Within PBEsol ΔSCF on r²SCAN geometries, the point defect Hᵢ in hafnium(IV) silicate (HfSiO₄) (I4₁/amd, #141) (charge -1, atom: O with 1 Si at 1.72 Å and 2 Hf at 2.12 to 2.25 Å, 3.3 Å from the defect) (remark: such values missed their lab check) is found to have a core-level O 1s binding-energy shift (relative to the perfect crystal) of -0.90 eV. An O atom (bonded to 1 In and 2 Ga; 2.96 Å from the defect) at interstitial H (charge -1; as a hydroxyl; nearest metals In at 2.5 Å, Ga at 2.5 Å, Ga at 2.6 Å, Zn at 2.6 Å and In at 3.1 Å) in amorphous InGaZnO4 of low density (5.53 g/cm³) was studied in DFT-r2SCAN (remark: such values missed their lab check; a learned potential made the glass; metals trap two of the electrons, and in HSE06 such forms are almost never as stable as charge +1; includes a lasting rearrangement of the glass; the sign means little, as η is near 1), where its quadrupole coupling C_Q of ¹⁷O equals 4.80 MHz and its field-gradient asymmetry η equals 0.92. InLi₂Mg (Fm-3m, #225) was studied in PBEsol + Boltzmann transport with electron-phonon scattering (remark: the same calculation in r2SCAN missed its lab check on Hall coefficients for a constant mean free path), where its ordinary weak-field Hall coefficient at 295 K (negative if electron-like) equals 1.37 ×10⁻¹⁰ m³/C and its phonon-limited Hall mobility at 295 K equals 15 cm²/(V s). The point defect V_Hf in monoclinic hafnium(IV) oxide (μ_tot(q = -1) = 1 μB, μ_tot(q = -2) = 0 μB, q = -2 in a metastable atomic configuration) was studied in DFT-HSE06 (remark: one charge is never the lowest (negative U); one vibration describes it poorly; the host also self-traps holes; such values missed their lab check), where its emission width at 0 K (hole capture at charge -2) equals 0.50 eV. Within transition-state theory on rev-vdW-DF2//r²SCAN+rVV10, the reaction [C2H3O2]* + WF6 → F* + [C2H3O2]WF5* at a full inhibitor layer of acetic acid (bound by AcOH → C2H3O2* + ½ H2; 5.6 per nm²), less one molecule per cell, on bare TiN(100) (1.78 nm² cell, gas at 10 Pa) (remark: not checked against measurements; from a constrained structure, not a true saddle; other bonds change too; with estimated vibrations) is found to have a log10 of the reverse rate constant in s⁻¹ (400 °C) of 8.8. Mo(NtBu)2(NMe2)2 adsorbed on hydroxylated α-Al2O3(0001), with 15.3 bridging OH per nm² (molecularly adsorbed at 0.73 per nm²) was studied in ωB97M-V//r²SCAN+rVV10 (remark: not checked against measurements), where its adsorption energy (negative if bound) equals -1.17 eV. Within r²SCAN+rVV10//rev-vdW-DF2, N₂H₄* → NH₂NH* + H* on Cp-precovered Mo(110) (2.3 Cp/nm²) (periodic surface cell of 1.75 square nanometres) (remark: the same calculation in rev-vdW-DF2 missed its lab check on clean surfaces' barriers; the barrier may be too high, as the path starts above the reactants' lowest state) is found to have an activation barrier from the adsorbed reactant of 0.59 eV and a reverse activation barrier from the separately adsorbed products of 2.17 eV. Within HSE06-D3(BJ)//r²SCAN+rVV10, the reaction Br* + H* → HBr(g) (recombinative desorption) at two top atoms that surface each other across a trough (Si-Br and Si-H) on Si(110) with H termination away from the reaction site (1.25 nm² simulation cell) (remark: r2SCAN+rVV10 missed its lab check on barriers; no saddle was found) is found to have an activation barrier of 3.24 eV.